DFT (r2SCAN) run on a-GaZnO (Ga:Zn = 1:2), O atom (neighbours Ga at 1.85 Å (which has 4 O), Zn at 1.94 Å (4 O), Zn at 1.94 Å (4 O), Zn at 2.32 Å (3 O); 2.58 Å from the defect) at an O vacancy holding one H (charge -1; as H on metal; the missing O was bonded to 1 Ga and 2 Zn; nearest metals Zn at 1.5 Å, Ga at 1.6 Å, Zn at 1.9 Å, Ga at 3.2 Å and Zn at 3.2 Å) (remark: not checked against measurements; a learned potential made the glass; metals trap two of the electrons, and in HSE06 such forms are almost never as stable as charge +1; without the cell's charged background, about 0.2 eV higher per unit of positive charge; with the core hole its sign may differ) finished: initial-state O 1s binding-energy shift (relative to its element's mean in the defect-free film) = 0.00 eV, initial-state O 1s binding-energy shift (relative to the same atom without the defect) = -0.44 eV
DFT (r2SCAN) run on Ge(100)-(2×1), with one Cl on each dimer atom, one impact of a neutral 25 eV Ar atom, incident along the normal, aimed at a point 0.1 Å from the highest Ge atom, on a line that passes 0.70 Å from Cl 2.0 Å above the top and 0.10 Å from Ge at the top, slab at 0 K (remark: not checked against measurements; not converged with the k-mesh; one trajectory, not a mean) finished: lasting energy change (of the relaxed slab and whatever left it, at rest, over the untouched slab and the free projectile) = 6.12 eV
DD-PBE0 on HSE06 geometries run on α-Al2O3 in R-3c, Ga on Al's site next to Ga on Al's site, charge +1, spin 1/2, about C1 symmetry, nucleus: Al with 6 O at 1.82 to 1.99 Å, 1.86 Å from the atom with the most spin (remark: the isotropic part lacks core polarization) finished: isotropic ²⁷Al hyperfine coupling a = -27.5 MHz, axial ²⁷Al hyperfine coupling b (A∥ = a + 2b) = 1.01 MHz
hybrid DFT (HSE06) run on H interstitial defect in the vicinity of the orthorhombic HfO2(100)/a-SiO2 interface, 0.9 Å into the amorphous SiO2 from interface 1, bonded to 1 O at charge +1, bonded to 1 Si at charge -1 (remark: one site in one model; a metastable level; the H stays a proton, with its electrons on the stack's own atoms; this method missed its lab check; includes rebonding) finished: vertical level above valence band of orthorhombic HfO2 (charge 0 to +1) = 3.80 eV, relaxation energy after the vertical transition (charge 0 to +1) = 1.97 eV, mass-weighted displacement ΔQ between the charge states (+1/0) = 5.7 amu^½ Å
transition-state theory on RPBE with r2SCAN+rVV10's prefactor run on a single Pt adatom on Ta(110) under 3% of biaxial tension (remark: not checked against measurements) finished: rate per path of hopping in the easiest direction (25 °C) = 22 s⁻¹, rate per path of hopping in the easiest direction (100 °C) = 3000 s⁻¹, rate per path of hopping in the easiest direction (250 °C) = 840000 s⁻¹, rate per path of hopping in the easiest direction (400 °C) = 1.9e+07 s⁻¹
DFT (r2SCAN) run on Ru in P63/mmc, hexagonal, ordered substitutional alloy with Te occupying 1/16 of the Ru sites, neutral Ru15Te cell of symmetry P-6m2, in tension along [0001], other stresses relaxed (remark: run without spin, though a magnetic state lies lower at the highest stress) finished: distance between the Ru-Ru neighbours that the load stretches most (at 0% tensile strain) = 2.726 Å, distance between the Ru-Ru neighbours that the load stretches most (at 1% tensile strain) = 2.746 Å, distance between the Ru-Ru neighbours that the load stretches most (at 2.5% tensile strain) = 2.779 Å, distance between the Ru-Ru neighbours that the load stretches most (at 5% tensile strain) = 2.838 Å, distance between the Ru-Ru neighbours that the load stretches most (at 7.5% tensile strain) = 2.906 Å, distance between the Ru-Ru neighbours that the load stretches most (at 8.8% tensile strain) = 2.948 Å
r2SCAN+rVV10 run on freestanding HfO2 membrane with (010) faces and 6 cation layers, derived from the antipolar orthorhombic Pbca polymorph, indexed on a 10.0 × 5.2 × 5.0 Å cell, with 2 × (O replaced by 2 F) on each face per 50 Å² cell (remark: not checked against measurements) finished: effective coordination number in cation layer 1 (counted from the surface, mean of both faces) = 6.1, effective coordination number in cation layer 2 (counted from the surface, mean of both faces) = 6.9, effective coordination number in cation layer 3 (counted from the surface, mean of both faces) = 6.9
ωB97M(2) with measured sublimation enthalpies and rev-vdW-DF2's formation energy of the solid run on reaction CoCp2(g) + 2 SiH2I2(g) → CoSi2(s) + 2/3 CpH(g) + 10/3 C2H2(g) + 5/3 H2(g) + 2 I2(g) (remark: the same calculation in ωB97M-V missed its lab check) finished: reaction enthalpy at 298 K = 8.39 eV